First-principles data

AuCu2Y3 (P-3m1) was studied in r2SCAN meta-GGA, where its enthalpy of formation equals -0.45 eV atom⁻¹.

Within r2SCAN meta-GGA, Hf4KCN4 (R-3m) is found to have a V/N of 13.1 Å^3/atom.

Within r2SCAN shifted to the HSE06 gap, CrAgRbO4 (P31c) is found to have a direct-transition absorption onset at α = 1 × 10⁴ cm⁻¹ of 3.58 eV, a computed blueshift of the absorption onset from the bandgap of 0.00 eV, a direct-transition absorption onset at α = 10 × 10⁴ cm⁻¹ of 3.58 eV, a direct-transition absorption coefficient α(589 nm) of 0.00 per μm and a theoretical maximum power conversion efficiency of a 0.5 μm thick solar cell from direct absorption of 1.0 %.

Within r2SCAN meta-GGA, Sn9CaSr2 (P4/mmm) is found to have an enthalpy of formation of -0.36 eV atom⁻¹.